Simulation summary

| Compound | Space group | Functional | Net moment [μB per atom] |
|---|---|---|---|
| KUWO6 | P4/nmm | r2SCAN+U | 0.0 |
| AgAsSe2 | P2/c | DFT-r2SCAN | 0.0 |
| K2Ti2O5 | P4/nmm | DFT-r2SCAN | 0.0 |
| IrNiW | P21/m, No. 11 | DFT-r2SCAN | 0.0 |